Computed values

## Pb$_{2}$Si in Imm2, +0.75% [100] uniaxial strain
r2SCAN results
longest distance from Pb to its first shell of neighbours: 2.997 Å
mean transverse strain: -0.225 %

## Pb$_{4}$S$_{2}$SeTe in P2/m, -1.5% isotropic strain within the (001) plane
PBE results
longest distance from Pb to its first shell of neighbours: 3.195 Å
strain normal to the (001) plane: 1.546 %

## PZT 50/50 in Pmm2, +1% [001] uniaxial strain
PBE results
longest distance from Pb to its first shell of neighbours: 2.552 Å
mean transverse strain: -0.242 %